Calculated properties

oxygen on +1%-strained Tc_ML/Ir(111) by the mean of r2SCAN and BEEF-vdW → O chemisorption energy at 1/4 ML -3.81 eV, energy change ΔE for reversing the order of the top two layers beneath an oxygen adlayer 0.44 eV/atom
oxygen on a monolayer of Pt on Ir on Pt(111) at +2.5% strain by RPA (GPAW, free layers: 2, layers: 4) → O chemisorption energy at 1/4 ML -1.08 eV, adsorption energy E_ads of the O added between 1/4 and 1/2 ML -0.82 eV